compound; system; functional; remark; result
bare (100) face of MgO; "surface O atom (bonded to 5 Mg, and to Si of the adsorbate; 0.1 Å above the adsorbate-free surface's top heavy atom) beside intact adsorbed trisilylamine, at a coverage of 0.71/nm²"; HSE06 ΔSCF on r²SCAN+rVV10 geometries; "its lab check passed, but had no case like this; at best metastable, as a reacted form is lower"; "binding energy E_b of the oxygen 1s level with respect to the vacuum level of the surface without adsorbates (calibrated to one measured line) 535.35 eV; ΔBE(O 1s) vs. the substrate peak 1.65 eV"
(101)-oriented α-cristobalite SiO2 with a single-silanol surface concentration of 4.9 × 10¹⁴ cm⁻²; "O atom (in Cl3H2HfO3Zr; bonded to H and Hf; accepting an H bond from O) of the adsorbed product of the step Hf-O-H* + ZrCl4 → Hf-O-ZrCl3* + HCl (earlier: HfCl4 binds at O-H and loses Cl as HCl, then H2O replaces the grafted group's Cl with OH, releasing HCl (three times)), at a coverage of 0.61/nm²"; PBEsol ΔSCF on r²SCAN+rVV10 geometries; "its lab check passed, but had no case like this; the product may have lower forms"; "binding energy E_b of the oxygen 1s level with respect to the vacuum level of the surface without adsorbates (calibrated to one measured line) 538.19 eV; ΔBE(O 1s) vs. the substrate peak 0.25 eV"
hydroxylated monoclinic HfO2(001), with 7.6 bridging OH per nm²; "surface O atom (bonded to 2 Hf; accepting an H bond from O; 0.3 Å below the surface's top heavy atom; one of 4 alike)"; r²SCAN ΔSCF on r²SCAN+rVV10 geometries; its lab check passed, but had no case like this; "O 1s ionization potential (IP, relative to vacuum, aligned to one experimental line) 534.67 eV; ΔBE(O 1s) vs. the substrate peak -0.63 eV; initial-state contribution to the substrate-referenced oxygen 1s binding-energy shift -0.76 eV; final-state term of ΔE_B(O 1s) relative to the substrate peak 0.13 eV"
Ru(0001)-(1×1)-H with H in all fcc hollows; "O atom (in CHOS; bonded to C) of reacted COS (turned into CHOS (with H from the slab, on Ru)), at a coverage of 0.99/nm²"; RPBE ΔSCF on r²SCAN+rVV10 geometries; "its lab check passed, but had no case like this; other products may be lower; a charge-transfer final state, so the main line may lie higher"; Fermi-referenced O 1s XPS binding energy calibrated to a single measured peak 531.26 eV
bixbyite (Ia-3) In2O3 with a hydroxylated (111) face carrying bridging OH at an areal density of 3.4 nm⁻²; -; HSE06 ΔSCF on r²SCAN+rVV10 geometries; -; interior O 1s XPS peak position (ca. 4 Å deep) on a vacuum-referenced binding-energy scale calibrated with one measured line 533.83 eV
α-Al2O3 (0001) (hydroxylated, bridging OH: 15.3 nm⁻²); "surface O atom (bonded to H and 2 Al, and to Al of the adsorbate; donating 2 H bonds to O; 0.2 Å above the adsorbate-free surface's top heavy atom) beside intact adsorbed AlMe2F, at a coverage of 0.73/nm²"; r²SCAN ΔSCF on r²SCAN+rVV10 geometries; its lab check passed, but had no case like this; "binding energy E_b of the oxygen 1s level with respect to the vacuum level of the surface without adsorbates (calibrated to one measured line) 536.54 eV; ΔBE(O 1s) vs. the substrate peak 2.30 eV; initial-state contribution to the substrate-referenced oxygen 1s binding-energy shift 1.77 eV; final-state term of ΔE_B(O 1s) relative to the substrate peak 0.53 eV"
(2×1)-reconstructed Si(100) surface with one Si–OH and one Si–H per dimer, all Si–OH on the same side of the row; "O atom (in OH; bonded to H, and to Si of the surface; donating an H bond to O) of reacted H2O2 (split into 2 × OH (on Si)), at a coverage of 0.85/nm²"; r²SCAN ΔSCF on r²SCAN+rVV10 geometries; other products may be lower; binding energy E_b of the oxygen 1s level with respect to the vacuum level of the surface without adsorbates (calibrated to one measured line) 536.62 eV
Mo(110)-(2×1) with 0.5 ML of O in threefold hollow sites; "surface O atom (bonded to 3 Mo, and to Ti of the adsorbate; 0.2 Å above the adsorbate-free surface's top heavy atom; one of 2 alike) beside the adsorbed product of the step TiCl4 → TiCl3* + Cl*, at a coverage of 0.89/nm²"; PBEsol ΔSCF on r²SCAN+rVV10 geometries; "its lab check passed, but had no case like this; the product may have lower forms"; Fermi-referenced O 1s XPS binding energy calibrated to a single measured peak 531.16 eV
hydroxylated anatase TiO2(001) surface (4.7 terminal OH/nm²); "surface O atom (bonded to H and Ti; accepting an H bond from O, donating an H bond to O; 0.1 Å below the surface's top heavy atom; O-Ti 1.84 Å; one of 3 alike)"; r²SCAN ΔSCF on r²SCAN+rVV10 geometries; the real surface's full reconstruction is left out; "O 1s ionization potential (IP, relative to vacuum, aligned to one experimental line) 536.97 eV; ΔBE(O 1s) vs. the substrate peak 1.32 eV; initial-state contribution to the substrate-referenced oxygen 1s binding-energy shift 0.05 eV; final-state term of ΔE_B(O 1s) relative to the substrate peak 1.27 eV"
adsorbate-free Cu(111); "O atom (in C5CrO5; bonded to C; one of 5 alike) of reacted Cr(CO)6 (split into C5CrO5 (on Cu) and CO (on Cu)), at a coverage of 1.14/nm²"; PBEsol ΔSCF on r²SCAN+rVV10 geometries; "its lab check passed, but had no case like this; other products may be lower"; Fermi-referenced O 1s XPS binding energy calibrated to a single measured peak 532.19 eV
bare amorphous InGaZnO4 substrate; "surface O atom (bonded to Ga, Zn and In, and to Zr of the adsorbate; 1.7 Å below the adsorbate-free surface's top heavy atom) beside intact adsorbed Zr(NMe2)4, at a coverage of 0.86/nm²"; PBEsol ΔSCF on r²SCAN+rVV10 geometries; "its lab check passed, but had no case like this; one small patch, and a learned potential made the glass; partly dissociated, with a bond stretched by over 18%"; "binding energy E_b of the oxygen 1s level with respect to the vacuum level of the surface without adsorbates (calibrated to one measured line) 535.99 eV; ΔBE(O 1s) vs. the substrate peak -0.10 eV"
bare (10-10) face of AlN; "O atom (in OH; bonded to H, and to Al of the surface) of reacted H2O (split into OH (on Al) and H (on N)), at a coverage of 1.08/nm²"; r²SCAN ΔSCF on r²SCAN+rVV10 geometries; "its lab check passed, but had no case like this; other products may be lower"; binding energy E_b of the oxygen 1s level with respect to the vacuum level of the surface without adsorbates (calibrated to one measured line) 535.62 eV